First-principles data

Rh<sub>2</sub>TiSn in P4/mmm; r²SCAN; bulk modulus: 196 GPa
NaSc3B4Sb2 in P-3m1; r²SCAN; bulk modulus: 103 GPa